Computed values

DFT (PBEsol) predicts that CrNa2O4 (space group R-3) ((0001) in-plane biaxial strain of -0.5%) has a calculated smallest valence-to-conduction band gap at the same k-point of 2.945 eV.